We ran r2SCAN on HSE06 geometries on the (H_i–P_Si) defect complex in alpha-quartz SiO2 in #154 (charge +1, spin 1/2, about C1 symmetry, nucleus: O with 1 P at 1.55 Å and 1 Si at 1.68 Å, 1.55 Å from the atom with the most spin) (remark: this charge is never the stable one) and found that its ¹⁷O quadrupolar coupling constant C_Q is -6.38 MHz and its Voronoi spin population of the atom is 0.104 electrons.
We ran HSE06 ΔSCF on r2SCAN geometries on an In atom (with a share of the trapped electrons; neighbours O at 2.10, 2.12 and 2.15 Å; nearest metal Ga at 2.60 Å; 4.62 Å from the defect) at interstitial H (charge -1; as a hydroxyl; nearest metals Ga at 2.5 Å, In at 2.6 Å, In at 2.8 Å, In at 2.8 Å and In at 3.1 Å) in a-InGaZnO4 at a low density of 5.24 g/cm³ (remark: not checked against measurements; a learned potential made the glass; metals trap two of the electrons, and in HSE06 such forms are almost never as stable as charge +1; without the cell's charged background, about 0.2 eV higher per unit of positive charge) and found that its E_B(In 3d) − ⟨E_B(In 3d, defect-free film)⟩ is -0.12 eV.
We ran r2SCAN with HSE06 band edges on Rh on La's site in hexagonal La2O3 in P-3m1 (in the growth that favours it most, with chemical potentials relative to the elements of 0 eV for Rh and -6.43 eV for La) (remark: not checked against measurements) and found that its formation energy at the VBM for charge state -1 is 4.42 eV, its formation energy at the VBM for charge state -2 is 7.33 eV, its formation energy at the VBM for charge state -3 is 11.57 eV, its formation energy at the VBM for charge state -4 is 15.60 eV and its E_form (E_F at midgap) is 1.78 eV.
When SiH2F* dissociation to SiH2* + F* on Ni-terminated δ-Ni2Si(100) (cell axes ordered b < a < c) is calculated with rev-vdW-DF2, the breaking F-Si bond distance at the TS is 2.20 Å, the absolute value of the transition-state imaginary frequency, frozen slab is 177 cm^-1, the total net Bader charge of the adsorbed species in the TS geometry is -0.35 e and the ZPVE correction to the forward barrier height is -0.03 eV.
We ran r2SCAN-D4//ωB97X-D3(BJ) on the gas-phase dissociative ionization e⁻ + WF3(NH2) → WF3 + NH2⁺ + 2 e⁻ (remark: not checked against measurements; a ground state's spin is unsure) and found that its thermodynamic energy threshold E_thr at 0 K is 14.78 eV.
We ran ωB97M-V//ωB97X-D3(BJ) on the gas-phase dissociation AlH2(NEtMe)⁻ → AlH(NEtMe)⁻ + H (remark: not checked against measurements; the ion is at best metastable) and found that its energy of dissociation at 0 K is 2.43 eV.
When the reactant complex of the gas-phase ligand exchange IrCl3 + Si2H6 → IrHCl2 + SiH3SiH2Cl (triplet) is calculated with ωB97X-D3(BJ), the total spin population on the atoms of the first reactant is 1.63.
When one Cu atom on free-standing monolayer GaS with one S vacancy in the upper face is calculated with RPBE on r2SCAN+rVV10 geometries (remark: not checked against measurements; a trap on the path costs more to leave; from below, a trap on the path costs more to leave; leaving the opening costs more), the through-layer migration barrier for an atom landing on the upper face, relative to its landing site is 1.48 eV and the out-of-plane diffusion barrier across the sheet from the bottom side, from the landing site is 0.69 eV.
When the step running along the [001] direction on the (110) facet of WSi2 (C11b structure, unreconstructed, one layer high, from the vicinal (210) surface with terraces 6.8 Å wide, mean over the W atoms with 8 neighbours within 3.13 Å) is calculated with DFT-PBEsol, the outward displacement from the bulk position normal to the vicinal surface is -0.11 Å, the average bond length change relative to bulk is -1.4 % and the centre of the occupied d band (ε_d − E_F) is -2.41 eV.
We ran r2SCAN+rVV10 on bis(diethylamino)silane adsorbed on a full inhibitor layer of butanethiol (bound by BuSH → C4H9* + S* + ½ H2; 2.7 per nm²), less one molecule per cell, on bare (110) face of tungsten (cell footprint 1.48 nm²) (remark: not checked against measurements) and found that its molecular adsorption energy, E(surface + molecule) − E(surface) − E(molecule) is -3.09 eV.
When wurtzite AlN with Ca on 4.17% of the cation sites and Zr on 4.17% of the cation sites (stress-free, one quasi-random Al44Ca2Zr2N48 cell, lowest unconstrained path found for polarization reversal in 48 formula units) is calculated with DFT-PBEsol (remark: not checked against measurements), the activation barrier for ferroelectric switching is 79.9 meV per formula unit.
When a near-interface Si dangling bond with one O and two Si back-bonds at SiO2-covered Si0.75Ge0.25(001) strained to Si (0.7 Å into the Si0.75Ge0.25 from interface 2, total charge 0, reaction: Si-H + HF → Si-F + H2) is calculated with RPBE (remark: one path at one site in one model; an end point may not be fully relaxed; not checked against measurements), the forward barrier height is 1.20 eV.
When GaMe3 adsorbed on fluorinated rutile TiO2(110), with 5.2 terminal F and 5.2 bridging F per nm² (coverage 0.87 per nm², reacted: split into GaCH3 (on F and O) and C2H6 (unbound), 2 Ga-C bonds opened and 1 C-C bond formed) is calculated with RPBE-D3//r2SCAN+rVV10 (remark: not checked against measurements; depends on the slab's thickness; the surface is metastable, as it has a lower form; other products may be lower), the energy of reactive adsorption from the gas phase, negative for exothermic adsorption is -2.81 eV.
We ran r2SCAN+rVV10 on TiI4 adsorbate on a fluorinated m-HfO2(-111) slab, 18.3 F atoms/nm² (adsorbed without dissociation, 0.76/nm²) (remark: the surface is metastable, as it has a lower form; a bond of the surface opens) and found that its E_def(surface) is 1.52 eV, its adsorbate preparation energy is 0.97 eV, its adsorbate-slab interaction energy, excluding deformation energies is -3.11 eV, its nonlocal correlation contribution to the adsorption energy (dispersion) is -0.50 eV, its adsorption ΔZPE is 0.01 eV and its highest harmonic wavenumber of the adsorbate is 319 cm^-1.
We ran B2GP-PLYP-D3(BJ)//ωB97X-D3(BJ) on gaseous SF4Br (name: bromotetrafluorosulfur) (remark: not checked against measurements; a species has a lower, rearranged form; the neutral has a lower form) and found that its VIE is 11.02 eV, its IP_ad (cation is a complex of weakly interacting fragments) is 8.54 eV, its electron affinity (vertical) is 2.47 eV and its AEA is 4.85 eV.
When Cr diffusion along the Σ5 (310)[001] symmetric tilt grain boundary in fcc Au is calculated with RPBE (remark: the same calculation in r2SCAN missed its lab check; may depend on the cell's width), the diffusion activation energy along [001], including any defect formation is 0.72 eV.
When the gas-phase dissociative ionization e⁻ + In(C5Me5)Me2 → InMe2⁺ + C5Me5 + 2 e⁻ is calculated with PBE0-D3(BJ)//ωB97X-D3(BJ) (remark: not checked against measurements), the thermodynamic energy threshold E_thr at 0 K is 7.99 eV.
We ran r2SCAN+rVV10 on wurtzite GaN with Ca on 12.5% of the cation sites and compensating vacancies on 4.17% of the N sites (stress-free, one quasi-random Ga42Ca6N46 cell, single domain) (remark: the gap is narrow, which makes responses unsure) and found that its clamped-ion piezoelectric coefficient e33 is -0.66 C m⁻², its internal-strain term of e33 is 1.98 C m⁻² and its C33 (clamped-ion) is 386 GPa.
When an O atom (bonded to 2 In and 1 Ga; 3.08 Å from the defect) at an O vacancy holding two H (charge +2; as one H on metal and a hydroxyl; the missing O was bonded to 2 In and 2 Zn; nearest metals In at 2.0 Å, Zn at 2.2 Å, In at 2.4 Å, Zn at 2.7 Å and Zn at 3.1 Å) in amorphous oxide with a metal composition of In:Ga:Zn = 3:1:1 is calculated with HSE06 on r2SCAN geometries (remark: such values missed their lab check; a learned potential made the glass), the C_Q (e²qQ/h) of ¹⁷O is 4.89 MHz.
When the Ni–Se pair (neutral atoms, isolated) (lowest-energy electronic solution found, vs. two non-interacting atoms) is calculated with scalar-relativistic PBE0 (remark: not checked against measurements), the E_int at R = 0.6 Å is 835.0 eV, the E_int at R = 0.7 Å is 482.5 eV, the E_int at R = 0.8 Å is 284.4 eV, the E_int at R = 0.9 Å is 164.9 eV, the E_int at R = 1 Å is 97.10 eV and the E_int at R = 1.1 Å is 58.35 eV.
We ran ωB97M-V//ωB97X-D3(BJ) on gaseous Cu(acac)⁺ (cation of: (acetylacetonato)copper) and found that its multiplicity of the electronic ground state is 2.
When the SiH3Br(a) → SiH2Br(a) + H(a) step on the C49-TiSi2(021) slab terminated by Si (bulk cell with a < c < b) is calculated with optB88-vdW//rev-vdW-DF2 (remark: the same calculation in rev-vdW-DF2 missed its lab check; the saddle has no imaginary mode on a rigid slab), the forward activation barrier from the adsorbed reactant is 0.07 eV and the TS energy vs. gas-phase reactant is -0.26 eV.
When the reaction Ru(Me-amd)* + O* → Ru(CH3NC(CH2)NCH3)* + OH* on Ru(10-11) (Me-amd: N,N'-dimethylacetamidinate) is calculated with harmonic transition-state theory on optB88-vdW//rev-vdW-DF2 (remark: the same calculation in rev-vdW-DF2 missed its lab check on barriers; the barrier may be too low, as DFT didn't follow the whole path), the log10 of the forward reaction rate per site in s⁻¹ at unit coverages and 200 °C is 3.8, the log10 of the forward reaction rate per site in s⁻¹ at unit coverages and 300 °C is 5.4, the log10 of the forward reaction rate per site in s⁻¹ at unit coverages and 400 °C is 6.6 and the lg(k_rev/s⁻¹) at 300 °C, site-normalised, unit coverages is 7.1.
We ran LAK on r2SCAN geometries on a Zn atom (bonded to 4 O; 3.35 Å from the defect) at interstitial H (charge -1; as H on metal; nearest metals In at 1.7 Å, In at 2.4 Å, In at 3.1 Å, Zn at 3.3 Å and Zn at 3.6 Å) in amorphous In-Ga-Zn oxide (In:Ga:Zn = 4:2:3) (remark: such values missed their lab check; a learned potential made the glass; usually not the lowest form at this charge) and found that its C_Q(⁶⁷Zn) is 22.7 MHz.